Calculated properties

## Sr₅Ca₃Mn₇FeO₂₄ [Cm, monoclinic]
r2SCAN+U results
⟨q_Bader⟩(Sr): 1.61 e
⟨q_Bader⟩(Ca): 1.63 e
⟨q_Bader⟩(Mn): 2.02 e
⟨q_Bader⟩(Fe): 1.97 e
⟨q_Bader⟩(O): -1.21 e

## YAuO₂ [R3̄m, rhombohedral]
r2SCAN meta-GGA results
⟨q_Bader⟩(Y): 2.25 e
⟨q_Bader⟩(Au): 0.35 e
⟨q_Bader⟩(O): -1.30 e

## AgAu₃Si [Amm2, orthorhombic]
r2SCAN meta-GGA results
⟨q_Bader⟩(Ag): 0.23 e
⟨q_Bader⟩(Au): -0.45 e
⟨q_Bader⟩(Si): 1.11 e

## C15H15ClCuN3 [Cmc21]
r2SCAN+rVV10 results
⟨q_Bader⟩(N): -1.32 e
⟨q_Bader⟩(H): 0.09 e
⟨q_Bader⟩(Cu): 0.75 e
⟨q_Bader⟩(C): 0.18 e
⟨q_Bader⟩(Cl): -0.75 e

## ZnPt(CN)₆ [Fm3̄m, cubic]
r2SCAN meta-GGA results
⟨q_Bader⟩(Zn): 1.46 e
⟨q_Bader⟩(Pt): 1.08 e
⟨q_Bader⟩(C): 0.95 e
⟨q_Bader⟩(N): -1.37 e

## RaSr₅O₆ [C2/m, monoclinic]
r2SCAN meta-GGA results
⟨q_Bader⟩(Ra): 1.48 e
⟨q_Bader⟩(Sr): 1.54 e
⟨q_Bader⟩(O): -1.53 e

## In₉Ga₂Bi [P4/mmm, tetragonal]
r2SCAN meta-GGA results
⟨q_Bader⟩(In): 0.06 e
⟨q_Bader⟩(Ga): -0.12 e
⟨q_Bader⟩(Bi): -0.28 e

## La₂Ir [Pnma, orthorhombic]
r2SCAN meta-GGA results
⟨q_Bader⟩(La): 1.10 e
⟨q_Bader⟩(Ir): -2.20 e

## Rb₂PtP₂ [Cmcm, orthorhombic]
r2SCAN+rVV10 results
⟨q_Bader⟩(Rb): 0.77 e
⟨q_Bader⟩(Pt): -0.45 e
⟨q_Bader⟩(P): -0.54 e

## SrHf(AsO4)2 [C2/m]
r2SCAN meta-GGA results
⟨q_Bader⟩(Sr): 1.72 e
⟨q_Bader⟩(Hf): 2.81 e
⟨q_Bader⟩(As): 2.86 e
⟨q_Bader⟩(O): -1.28 e

## TaNbCr₄ [F4̄3m, cubic]
r2SCAN meta-GGA results
⟨q_Bader⟩(Ta): 0.68 e
⟨q_Bader⟩(Nb): 0.83 e
⟨q_Bader⟩(Cr): -0.38 e

## ZrFeNiAl [F4̄3m, cubic]
r2SCAN meta-GGA results
⟨q_Bader⟩(Zr): 1.41 e
⟨q_Bader⟩(Fe): -1.14 e
⟨q_Bader⟩(Ni): -1.35 e
⟨q_Bader⟩(Al): 1.08 e

## Ag₂MnAlSe₄ [I4̄, tetragonal]
r2SCAN+rVV10 results
⟨q_Bader⟩(Ag): 0.36 e
⟨q_Bader⟩(Mn): 1.13 e
⟨q_Bader⟩(Al): 2.22 e
⟨q_Bader⟩(Se): -1.02 e

## Pt₅IrSe₁₂ [C2/m, monoclinic]
r2SCAN+rVV10 results
⟨q_Bader⟩(Pt): 0.15 e
⟨q_Bader⟩(Ir): 0.26 e
⟨q_Bader⟩(Se): -0.09 e

## Pd₄CuZn₅ [P4/mmm, tetragonal]
r2SCAN meta-GGA results
⟨q_Bader⟩(Pd): -0.47 e
⟨q_Bader⟩(Cu): -0.17 e
⟨q_Bader⟩(Zn): 0.41 e

## C3H6AuIN2S [P21/c]
r2SCAN+rVV10 results
⟨q_Bader⟩(Au): 0.03 e
⟨q_Bader⟩(C): 0.54 e
⟨q_Bader⟩(N): -1.27 e
⟨q_Bader⟩(H): 0.20 e
⟨q_Bader⟩(S): 0.02 e
⟨q_Bader⟩(I): -0.31 e

## C₁₅H₁₅N₃O₂S [P1̄, triclinic]
r2SCAN+rVV10 results
⟨q_Bader⟩(C): 0.21 e
⟨q_Bader⟩(H): 0.15 e
⟨q_Bader⟩(O): -1.18 e
⟨q_Bader⟩(N): -1.01 e
⟨q_Bader⟩(S): -0.07 e

## VMnSb [F4̄3m, cubic]
r2SCAN meta-GGA results
⟨q_Bader⟩(V): 0.83 e
⟨q_Bader⟩(Mn): 0.00 e
⟨q_Bader⟩(Sb): -0.83 e

## CaLa3Rh2 [C2/m]
r2SCAN meta-GGA results
⟨q_Bader⟩(Ca): 1.19 e
⟨q_Bader⟩(La): 0.96 e
⟨q_Bader⟩(Rh): -2.03 e

## K₂SCl₄ [I4/mmm, tetragonal]
r2SCAN+rVV10 results
⟨q_Bader⟩(K): 0.87 e
⟨q_Bader⟩(S): 0.39 e
⟨q_Bader⟩(Cl): -0.53 e

## CaFeAl₁₁ [C2/m, monoclinic]
r2SCAN meta-GGA results
⟨q_Bader⟩(Ca): 1.32 e
⟨q_Bader⟩(Fe): -2.08 e
⟨q_Bader⟩(Al): 0.07 e

## FrAsO₂ [Pbcm, orthorhombic]
r2SCAN meta-GGA results
⟨q_Bader⟩(Fr): 0.88 e
⟨q_Bader⟩(As): 1.65 e
⟨q_Bader⟩(O): -1.27 e

## Sc₃Pd₂Al [P4/mmm, tetragonal]
r2SCAN meta-GGA results
⟨q_Bader⟩(Sc): 1.51 e
⟨q_Bader⟩(Pd): -1.67 e
⟨q_Bader⟩(Al): -1.20 e

## Ca₄Mg₃In₂ [P3̄m1, trigonal]
r2SCAN meta-GGA results
⟨q_Bader⟩(Ca): 1.27 e
⟨q_Bader⟩(Mg): -0.12 e
⟨q_Bader⟩(In): -2.36 e